Calculated properties

Within HISS+SOC, C12H8AgN5O3 in C2 (remark: doubtful) is found to have an electron band mass of 2.74 mₑ.

Within SCAN, PtSnSe4 in Imma, orthorhombic (remark: doubtful) is found to have an electron band mass of 0.43 mₑ.

wurtzite beryllium monoxide in P63mc, hexagonal (-3.6% strain applied along the [1-100] axis) was studied in MS1, where its electron band mass equals 0.59 mₑ.

Within rVV10, C6H18BGaO in P21/c, monoclinic is found to have an electron band mass of 0.88 mₑ.

Within r2SCAN+D3(BJ), m-gallium monotelluride is found to have an electron band mass of 0.24 mₑ.

Within rVV10, C5H3I2N in Fmm2, orthorhombic is found to have an electron band mass of 0.85 mₑ.

lead metastannate in Pm-3m, cubic (keeping the PbTiO3 lattice) was studied in GGA-PBEsol, where its electron band mass equals 0.31 mₑ.

cadmium diphosphide in Pna21, orthorhombic (+1% (100) biaxial strain) was studied in optB88-vdW, where its electron band mass equals 0.53 mₑ.

Within TPSS, BiScBa2O6 in R-3, rhombohedral (keeping the Pb2ScBiO6 lattice) is found to have an electron band mass of 0.54 mₑ.

AlScCs2C4O12 in P-1, triclinic was studied in HSE06, where its electron band mass equals 1.62 mₑ.

Within r²SCAN, Bi2PbO4 in C2/m, monoclinic (remark: doubtful) is found to have an electron band mass of 0.60 mₑ.

Within HSE06+D3, tetraiodomethane in I-42m, tetragonal is found to have an electron band mass of 0.87 mₑ.

CoPbCsH6 in Cm, monoclinic was studied in HSE06, where its electron band mass equals 0.66 mₑ.

GeSe2 in I-42d (at 6 GPa) was studied in HSE06, where its electron band mass equals 0.38 mₑ.

Within GGA-PBEsol, SnMg2Te4 in I-42m, tetragonal is found to have an electron band mass of 0.48 mₑ.

TiHfCa2O6 in I4/m, tetragonal was studied in vdW-DF2 (remark: doubtful), where its electron band mass equals 1.10 mₑ.

CaLa2SnO6 in R-3 was studied in HSE06, where its electron band mass equals 0.49 mₑ.

C2H8CdN2O4Te2 in P21/c, monoclinic (pressurized to 8 GPa) was studied in rVV10 (remark: doubtful: the cell isn't fully relaxed), where its electron band mass equals 1.06 mₑ.

Within optB88-vdW, LiCsTeBr4Cl2 in C2, monoclinic (pressurized to 2 GPa) is found to have an electron band mass of 1.12 mₑ.

Within r²SCAN, magnesium titanium trioxide in R32, rhombohedral (ordering with R32 symmetry, 12% of pairs unlike) (remark: doubtful) is found to have an electron band mass of 3.55 mₑ.

Within GGA-PBEsol, RbCl2 in I4/mmm (-1.5% biaxial strain in the (110) plane) is found to have an electron band mass of 1.23 mₑ.

GaB4As3PSb in P1, triclinic (pressurized to 6 GPa) was studied in HSE06 (remark: doubtful), where its electron band mass equals 0.29 mₑ.

AlInSc3N5 in R3m, rhombohedral (+1.5% (10-10) biaxial strain) was studied in r²SCAN (remark: doubtful), where its electron band mass equals 0.49 mₑ.

Al2InP3 in C2/m, monoclinic was studied in SCAN (remark: doubtful), where its electron band mass equals 0.25 mₑ.